According to r2SCAN+rVV10, Fm-3m Ag(111) on P-3m1 Cs2PtC2(10-10) has a minimum interfacial distance of 3.49 angstrom and an interface dipole potential step ΔV of 2.74 eV. At the r2SCAN+rVV10 level, the fcc Pd(100)/cubic SrO(100) interface shows a minimum interfacial distance of 2.32 angstrom and an interface dipole potential step ΔV of 2.71 eV. According to r2SCAN+rVV10, the cubic ScAl3(100)/monoclinic Ba2ZnO3(001) interface has a minimum interfacial distance of 1.81 angstrom and an interface dipole potential step ΔV of 2.46 eV. According to r2SCAN+rVV10, the bcc Cs(111)/rhombohedral Al4C3(0001) interface has a minimum interfacial distance of 3.51 angstrom and an interface dipole potential step ΔV of -0.554 eV. According to r2SCAN+rVV10, the fcc Ag(100)/perovskite PrScO3(101) interface, lattice match 3 has a minimum interfacial distance of 2.27 angstrom and an interface dipole potential step ΔV of 1.19 eV. At the r2SCAN+rVV10 level, the orthorhombic YSi(010)/half-Heusler TaRuSb(110) interface shows a minimum interfacial distance of 2.67 angstrom and an interface dipole potential step ΔV of -1.81 eV. According to r2SCAN+rVV10, the fcc Pt(100)/rhombohedral Ga3PO7(11-20) interface has a minimum interfacial distance of 2.01 angstrom and an interface dipole potential step ΔV of 0.260 eV. According to r2SCAN+rVV10, P63/mmc Nb2AlC(0001) on P-4m2 AlInP2(112) [zincblende (110)], fit 3 has a minimum interfacial distance of 2.50 angstrom and an interface dipole potential step ΔV of 0.509 eV. According to r2SCAN+rVV10, P4/mmm NbIr(101) on C2/m HgCdO2(11-1) has a minimum interfacial distance of 1.96 angstrom and an interface dipole potential step ΔV of 0.0484 eV. At the r2SCAN+rVV10 level, Fm-3m TiN(100) on P212121 KAs(001) shows a minimum interfacial distance of 2.77 angstrom and an interface dipole potential step ΔV of 1.65 eV. At the r2SCAN+rVV10 level, the fcc Co(110)/rhombohedral GeTe(11-20) interface shows a minimum interfacial distance of 2.30 angstrom and an interface dipole potential step ΔV of 0.101 eV. According to r2SCAN+rVV10, the cubic YB6(110)/orthorhombic BaTiO3(010) interface has a minimum interfacial distance of 1.41 angstrom and an interface dipole potential step ΔV of 1.74 eV. At the r2SCAN+rVV10 level, the fluorite-type NiSi2(110)/rhombohedral LiRhO2(0001) interface shows a minimum interfacial distance of 2.59 angstrom and an interface dipole potential step ΔV of 1.97 eV. At the r2SCAN+rVV10 level, the hexagonal Mg(0001)/hexagonal BeO(0001)A interface shows a minimum interfacial distance of 2.06 angstrom and an interface dipole potential step ΔV of 1.46 eV. At the r2SCAN+rVV10 level, the fcc Al(111)/monoclinic ZrS3(001) interface shows a minimum interfacial distance of 2.29 angstrom and an interface dipole potential step ΔV of -0.788 eV. According to r2SCAN+rVV10, the paraelectric BaAl2O4(10-10)/cubic Si(111) interface, lattice match 2 has a minimum interfacial distance of 1.70 angstrom. At the r2SCAN+rVV10 level, I4/mmm Y2BiO2(103) on P21/c Pb2O3(10-1) shows a minimum interfacial distance of 2.15 angstrom and an interface dipole potential step ΔV of -1.12 eV. At the r2SCAN+rVV10 level, the cubic HfC(100)/zircon-type HfSiO4(110) interface shows a minimum interfacial distance of 2.25 angstrom and an interface dipole potential step ΔV of -0.464 eV. At the r2SCAN+rVV10 level, I4/mmm SrGa4(101) on R3m MoS2(0001) shows a minimum interfacial distance of 2.97 angstrom and an interface dipole potential step ΔV of -2.27 eV. At the r2SCAN+rVV10 level, the tetragonal FePt(101)/rutile CoF2(101) interface shows a minimum interfacial distance of 1.97 angstrom and an interface dipole potential step ΔV of -0.626 eV. At the r2SCAN+rVV10 level, the fcc Ag(111)/monoclinic Y2MoO6(110) interface shows a minimum interfacial distance of 2.29 angstrom and an interface dipole potential step ΔV of -0.423 eV. According to r2SCAN+rVV10, the fcc Au(111)/tetragonal CaMoO4(112) interface has a minimum interfacial distance of 2.31 angstrom and an interface dipole potential step ΔV of 0.323 eV. At the r2SCAN+rVV10 level, the CrB-type TaB(010)/tetragonal MnO2(100) interface, lattice match 2 shows a minimum interfacial distance of 1.92 angstrom and an interface dipole potential step ΔV of -2.63 eV. According to r2SCAN+rVV10, the hexagonal WN(10-10)/cubic ScPtSb(100) interface has a minimum interfacial distance of 2.17 angstrom and an interface dipole potential step ΔV of 0.794 eV. According to r2SCAN+rVV10, Fm-3m Ag(100) on P21/m Bi2In4S9(100) has a minimum interfacial distance of 2.65 angstrom and an interface dipole potential step ΔV of -0.573 eV. At the r2SCAN+rVV10 level, the tetragonal CuAl2(110)/cubic ZrO2(111) interface shows a minimum interfacial distance of 1.82 angstrom and an interface dipole potential step ΔV of 1.05 eV. At the r2SCAN+rVV10 level, Fm-3m Al(110) on Cmce KO(111) shows a minimum interfacial distance of 3.36 angstrom and an interface dipole potential step ΔV of 2.29 eV. At the r2SCAN+rVV10 level, the orthorhombic Rb2PtS2(001)/SiO2(001) [P4_12_12] interface shows a minimum interfacial distance of 2.18 angstrom and an interface dipole potential step ΔV of -5.89 eV. According to r2SCAN+rVV10, the tetragonal TiAl(101)/tetragonal TeO2(110) interface, lattice match 3 has a minimum interfacial distance of 1.77 angstrom and an interface dipole potential step ΔV of 0.00794 eV. According to r2SCAN+rVV10, I4/m Nb5Te4(110) on Pnma GeSe(100) has a minimum interfacial distance of 2.94 angstrom and an interface dipole potential step ΔV of -0.163 eV. At the r2SCAN+rVV10 level, the fcc Rh(110)/tetragonal Ga2AsP(100) [zincblende (110)] interface shows a minimum interfacial distance of 2.30 angstrom and an interface dipole potential step ΔV of -0.0692 eV. According to r2SCAN+rVV10, the tetragonal TiAl3(001)/rhombohedral CuGaO2(01-12) interface has a minimum interfacial distance of 1.81 angstrom and an interface dipole potential step ΔV of -0.251 eV.